Calculated properties

## CoPdGe4 (space group R-3m)
r2SCAN results
lattice constant a: 3.968 Å
lattice constant c: 21.52 Å

## FrYPo2 (space group P63/mmc), neutral H interstitial (H_i), 32-atom simulation cell, with respect to the elemental phases
mBEEF results
remark: doubtful: it includes the strain energy of another functional's geometry
formation energy: 1.5 eV